First-principles data

Crystal & Symmetry & System & Functional & Remark & Electronic density of states near the Fermi level (within about 0.2 eV) [states/eV per atom] \\
\hline
MgAu2Bi & P4/mmm & (110) surface, 12.1 Å film & LDA & doubtful & 0.331 \\